Simulation summary

DFT-PBEsol run on monoclinic BeCu2BrCl3 (space group Cm, monoclinic), ε_biax = -0.8% in the (010) plane finished: calculated band gap = 2.11 eV